Calculated properties

titanium-doped germanium (Fd-3m) with a substitutional dopant concentration of 6.8×10²⁰ cm⁻³ (1.56 at.%), neutral dopants in a periodic supercell, undoped r2SCAN lattice parameters, without SOC, CBM taken at L
functional: HSE06 on r2SCAN geometries
remark: not checked against measurements
change in energy on doping of the lowest level arising from the conduction band edge splitting: -0.029 eV
spectral weight of the lowest CBM-derived level: 7 %
energy of the second-lowest split conduction-band-edge level in the doped crystal relative to the undoped edge: 0.034 eV
spectral weight of the first excited sublevel of the split conduction band minimum (CBM): 70 %
dopant-induced energy shift of the third-lowest level arising from conduction-band-edge splitting: 0.311 eV
spectral weight of the third-lowest split conduction-band-edge level: 10 %

GaAlAs2 (P-4m2) with O on 6.25% of the As sites (1.4×10²¹ cm⁻³), ordered alloy, periodic array of neutral dopants, at the undoped r2SCAN lattice, site symmetry mm2, no spin-orbit coupling
functional: DFT-r2SCAN
remark: not checked against measurements; another form is close in energy, and other methods may prefer it; the conduction band edge is ill-defined
majority-spin energy shift due to doping of the lowest-lying state of the split conduction band bottom: -1.018 eV
majority-spin spectral weight of the lowest CBM sublevel: 22 %
shift of the second-lowest majority-spin component of the split CBM relative to the undoped CBM: -0.151 eV
spectral weight of level 2 (second-lowest in energy) of the split conduction band edge, majority spin: 31 %
third-lowest conduction band edge sublevel shift on doping (majority spin): 0.465 eV
spectral weight of the third-lowest CBM-derived level (majority spin): 16 %

Zn-site-doped ZnO (P63mc, [Bi]/([Bi]+[Zn]) = 6.25%, N_Bi = 2.6×10²¹ cm⁻³), non-SOC calculation, ordered array of neutral impurities, host at its undoped r2SCAN lattice constants
functional: LAK on r2SCAN geometries
remark: not checked against measurements
change in energy on doping of the lowest level arising from the conduction band edge splitting: -2.052 eV
spectral weight of the lowest CBM-derived level: 26 %
energy of the second-lowest split conduction-band-edge level in the doped crystal relative to the undoped edge: 0.643 eV
spectral weight of the first excited sublevel of the split conduction band minimum (CBM): 62 %

InAlP$_{2}$:C (P-4m2, [C] = 6.8×10²⁰ cm⁻³, 6.25% of Al sites), chemically ordered alloy, neutral supercell dopants, host r2SCAN lattice constants, m site symmetry, SOC neglected
functional: TASK on r2SCAN geometries
remark: not checked against measurements; another form is close in energy, and other methods may prefer it
energy shift of the lowest minority-spin split CBM level relative to the undoped host: 0.076 eV
spectral weight (SW) of the lowest-energy minority-spin level arising from CBM splitting: 48 %
ΔE on doping, 2nd-lowest split CBM level (minority spin): 0.153 eV
spectral weight of the second-lowest CBM-derived level (minority spin): 29 %

2H-stacked MoSe$_{2}$ (P63/mmc) in which zirconium substitutes for 4.17% of the molybdenum atoms (impurity density 6.7×10²⁰ cm⁻³), neutral dopants periodically arranged in the layered bulk, cell fixed to the undoped r2SCAN+rVV10 one, spin-orbit interaction omitted
functional: HSE06 on r2SCAN+rVV10 geometries
remark: not checked against measurements; its carriers are neither clearly free nor bound
change in energy on doping of the lowest level arising from the conduction band edge splitting: -0.019 eV
spectral weight of the lowest CBM-derived level: 39 %
energy of the second-lowest split conduction-band-edge level in the doped crystal relative to the undoped edge: 0.057 eV
spectral weight of the first excited sublevel of the split conduction band minimum (CBM): 34 %
dopant-induced energy shift of the third-lowest level arising from conduction-band-edge splitting: 0.106 eV
spectral weight of the third-lowest split conduction-band-edge level: 18 %

F-43m AlSb containing 2.7×10²⁰ cm⁻³ of C_Al defects (1.56% of Al sites), periodic impurity array (q = 0), undoped r2SCAN+rVV10 latt. params., w/o SOC
functional: TASK on r2SCAN geometries
remark: not checked against measurements
majority-spin energy shift due to doping of the lowest-lying state of the split conduction band bottom: -0.063 eV
majority-spin spectral weight of the lowest CBM sublevel: 66 %
shift of the second-lowest majority-spin component of the split CBM relative to the undoped CBM: 0.133 eV
spectral weight of level 2 (second-lowest in energy) of the split conduction band edge, majority spin: 29 %

Ge-doped GaP (F-43m, 6.25% of Ga sites substituted, 1.5×10²¹ cm⁻³), non-SOC calculation, ordered array of neutral impurities, host at its undoped r2SCAN lattice constants
functional: LAK on r2SCAN geometries
remark: not checked against measurements; its carriers are neither clearly free nor bound; the conduction band edge is ill-defined
majority-spin energy shift due to doping of the lowest-lying state of the split conduction band bottom: -0.257 eV
majority-spin spectral weight of the lowest CBM sublevel: 60 %
shift of the second-lowest majority-spin component of the split CBM relative to the undoped CBM: 0.081 eV
spectral weight of level 2 (second-lowest in energy) of the split conduction band edge, majority spin: 38 %

S-doped AlP (F-43m, 6.25% of P sites substituted, 1.5×10²¹ cm⁻³), non-SOC calculation, ordered array of neutral impurities, host at its undoped r2SCAN lattice constants
functional: HSE06 on r2SCAN geometries
remark: not checked against measurements
change in energy on doping of the lowest level arising from the conduction band edge splitting: -0.261 eV
spectral weight of the lowest CBM-derived level: 33 %
energy of the second-lowest split conduction-band-edge level in the doped crystal relative to the undoped edge: -0.036 eV
spectral weight of the first excited sublevel of the split conduction band minimum (CBM): 67 %